ZrNb$_2$C (P6$_3$/mmc, #194) | GGA-PBEsol | density of states within about 0.2 eV of the Fermi energy: 1.052 states/eV per atom
CuCoZr$_2$ (Pm, #6), -1.5% [001] uniaxial strain | GGA-PBE | density of states within about 0.2 eV of the Fermi energy: 0.868 states/eV per atom | average v$_F$: 2.322 10⁵ m/s
CaInAs (P63/mmc) | DFT-LDA (remark: doubtful) | density of states within about 0.2 eV of the Fermi energy: 0.482 states/eV per atom
hcp Ag (P63/mmc) | SCC-DFTB (tight binding) | density of states within about 0.2 eV of the Fermi energy: 0.354 states/eV per atom | average v$_F$: 10.75 10⁵ m/s | energy relative to the face-centred cubic (fcc) structure: -1.26 meV/atom
CrB (Cmcm), +1% uniaxial strain along [010] | GGA-PBEsol | density of states within about 0.2 eV of the Fermi energy: 0.671 states/eV per atom | average v$_F$: 3.387 10⁵ m/s | strain energy: 1.360 meV/atom | uniaxial stress σ (positive in tension): 5.348 GPa
SbAl (I4$_1$/amd, #141), in the TiAl lattice | r²SCAN | density of states within about 0.2 eV of the Fermi energy: 0.393 states/eV per atom | average v$_F$: 13.00 10⁵ m/s
L12 TaRh3 (Pm-3m) | r²SCAN | density of states within about 0.2 eV of the Fermi energy: 0.492 states/eV per atom | average v$_F$: 5.554 10⁵ m/s
ZnMnSe$_2$ (P$\bar{6}$m2, #187) | GGA-PBE (remark: doubtful) | density of states within about 0.2 eV of the Fermi energy: 0.066 states/eV per atom | spin polarization around the Fermi energy: 74.67 %
SnCuInAg (Pm, #6), [001] axis strained by -3%, remaining dimensions unchanged | GGA-PBEsol | density of states within about 0.2 eV of the Fermi energy: 0.337 states/eV per atom | strain energy: 5.667 meV/atom | uniaxial stress σ (positive in tension): -2.931 GPa
cubic Laves phase Co$_2$Y | GGA-PBEsol | density of states within about 0.2 eV of the Fermi energy: 1.275 states/eV per atom | spin polarization around the Fermi energy: -45.41 % | largest single-site spin moment (m$_{max}$): 0.988 μ_B
Sn$_2$In$_3$Pt$_3$ (Pmm2, #25), in the Pt$_3$Cd$_3$Sn$_2$ lattice | GGA-PBE | density of states within about 0.2 eV of the Fermi energy: 0.465 states/eV per atom
IrLaGe (I4$_1$md, #109) | GGA-PBEsol | density of states within about 0.2 eV of the Fermi energy: 0.493 states/eV per atom
GeSiCSn (Pmm2, #25) | GGA-PBE | density of states within about 0.2 eV of the Fermi energy: 0.299 states/eV per atom | average v$_F$: 7.896 10⁵ m/s
Cu$_3$NiPt$_2$ (P$\bar{3}$m1, #164), (0001) plane strained biaxially by -1% | GGA-PBEsol | density of states within about 0.2 eV of the Fermi energy: 0.819 states/eV per atom | spin polarization around the Fermi energy: -51.12 % | largest single-site spin moment (m$_{max}$): 0.709 μ_B
Si$_2$C$_3$ (R3m, #160) | r²SCAN | density of states within about 0.2 eV of the Fermi energy: 0.061 states/eV per atom
IrCoNi₂Si₄ (iridium cobalt nickel silicide) (Pm, no. 6), in the unit cell of IrPdNi₂Si₄ | GGA-PBE | density of states within about 0.2 eV of the Fermi energy: 0.364 states/eV per atom